{"formula": "LaAuBi2", "sg": "P4/nmm", "xc": "r2SCAN+rVV10", "spin polarization of the current (negative for minority spin) [%]": 0.0, "r.m.s. velocity on the Fermi surface [10⁵ m/s]": 7.46, "smallest principal value of the plasma frequency tensor [eV]": 2.69, "resistivity–mean free path product [10⁻¹⁶ Ω m²]": 22.7, "product of bulk resistivity and mean free path along the most favourable axis [10⁻¹⁶ Ω m²]": 18.9, "worst-axis ρλ product [10⁻¹⁶ Ω m²]": 38.2}
{"formula": "Ni1 Pt1 Te2", "sg": "R3m, #160", "xc": "r2SCAN+rVV10", "spin polarization of the current (negative for minority spin) [%]": 0.0, "r.m.s. velocity on the Fermi surface [10⁵ m/s]": 7.43, "smallest principal value of the plasma frequency tensor [eV]": 4.47, "resistivity–mean free path product [10⁻¹⁶ Ω m²]": 11.6, "product of bulk resistivity and mean free path along the most favourable axis [10⁻¹⁶ Ω m²]": 9.8, "worst-axis ρλ product [10⁻¹⁶ Ω m²]": 18.7}
{"formula": "Sr5Sn3", "sg": "I4/mcm", "xc": "r2SCAN", "spin polarization of the current (negative for minority spin) [%]": 0.0, "smallest principal value of the plasma frequency tensor [eV]": 0.51, "maximum directional plasma frequency ω_p,max [eV]": 0.58, "resistivity–mean free path product [10⁻¹⁶ Ω m²]": 379.5, "product of bulk resistivity and mean free path along the most favourable axis [10⁻¹⁶ Ω m²]": 328.6, "worst-axis ρλ product [10⁻¹⁶ Ω m²]": 549.9}
{"formula": "K1 O3 W1", "sg": "Pm-3m, #221", "xc": "r2SCAN", "spin polarization of the current (negative for minority spin) [%]": 0.0, "smallest principal value of the plasma frequency tensor [eV]": 5.34, "maximum directional plasma frequency ω_p,max [eV]": 5.34, "resistivity–mean free path product [10⁻¹⁶ Ω m²]": 14.1, "product of bulk resistivity and mean free path along the most favourable axis [10⁻¹⁶ Ω m²]": 14.1, "worst-axis ρλ product [10⁻¹⁶ Ω m²]": 14.1}
{"formula": "Ca2PdH4", "sg": "I4/mmm", "xc": "r2SCAN+rVV10", "spin polarization of the current (negative for minority spin) [%]": 0.0, "r.m.s. velocity on the Fermi surface [10⁵ m/s]": 3.91, "smallest principal value of the plasma frequency tensor [eV]": 1.68, "resistivity–mean free path product [10⁻¹⁶ Ω m²]": 20.3, "product of bulk resistivity and mean free path along the most favourable axis [10⁻¹⁶ Ω m²]": 16.1, "worst-axis ρλ product [10⁻¹⁶ Ω m²]": 42.3}
{"formula": "C1 Nb2 Sb2", "sg": "P-3m1, #164", "xc": "r2SCAN+rVV10", "spin polarization of the current (negative for minority spin) [%]": 0.0, "r.m.s. velocity on the Fermi surface [10⁵ m/s]": 6.69, "smallest principal value of the plasma frequency tensor [eV]": 1.42, "resistivity–mean free path product [10⁻¹⁶ Ω m²]": 14.8, "product of bulk resistivity and mean free path along the most favourable axis [10⁻¹⁶ Ω m²]": 10.2, "worst-axis ρλ product [10⁻¹⁶ Ω m²]": 144.8}
{"formula": "Ge1 Ir1 Sc1", "sg": "Pnma, #62", "xc": "r2SCAN", "spin polarization of the current (negative for minority spin) [%]": 0.0, "smallest principal value of the plasma frequency tensor [eV]": 1.45, "maximum directional plasma frequency ω_p,max [eV]": 2.06, "resistivity–mean free path product [10⁻¹⁶ Ω m²]": 46.5, "product of bulk resistivity and mean free path along the most favourable axis [10⁻¹⁶ Ω m²]": 40.1, "worst-axis ρλ product [10⁻¹⁶ Ω m²]": 62.8}
{"formula": "C1 Re2", "sg": "P63/mmc, #194", "xc": "r2SCAN", "spin polarization of the current (negative for minority spin) [%]": 0.0, "smallest principal value of the plasma frequency tensor [eV]": 5.10, "maximum directional plasma frequency ω_p,max [eV]": 8.07, "resistivity–mean free path product [10⁻¹⁶ Ω m²]": 11.0, "product of bulk resistivity and mean free path along the most favourable axis [10⁻¹⁶ Ω m²]": 6.7, "worst-axis ρλ product [10⁻¹⁶ Ω m²]": 16.1}
{"formula": "Al1 Ni1 Si2", "sg": "P3m1, #156", "xc": "r2SCAN+rVV10", "spin polarization of the current (negative for minority spin) [%]": 0.0, "r.m.s. velocity on the Fermi surface [10⁵ m/s]": 6.37, "resistivity–mean free path product [10⁻¹⁶ Ω m²]": 19.5, "product of bulk resistivity and mean free path along the most favourable axis [10⁻¹⁶ Ω m²]": 13.0, "maximum directional plasma frequency ω_p,max [eV]": 5.06}
{"formula": "Pa1 Ru1 Sn1", "sg": "C2/m, #12", "xc": "r2SCAN", "spin polarization of the current (negative for minority spin) [%]": 0.0, "smallest principal value of the plasma frequency tensor [eV]": 0.38, "maximum directional plasma frequency ω_p,max [eV]": 0.49, "resistivity–mean free path product [10⁻¹⁶ Ω m²]": 479.3, "product of bulk resistivity and mean free path along the most favourable axis [10⁻¹⁶ Ω m²]": 367.9, "worst-axis ρλ product [10⁻¹⁶ Ω m²]": 588.2}
{"formula": "Au2 Cd5 Ti2", "sg": "I4/mmm, #139", "xc": "PBE", "spin polarization of the current (negative for minority spin) [%]": 0.0, "ħω_p,max − ħω_p,min [eV]": 2.45}
{"formula": "Y2Cu2Al", "sg": "Cmmm", "xc": "r2SCAN", "spin polarization of the current (negative for minority spin) [%]": 0.0}